Computed values

compound	space group	functional	lowest zone-center optical phonon frequency (negative if imaginary) [cm-1]
HfZn5	Cmmm	PET-MAD-S 1.6 (machine-learned potential)	84.86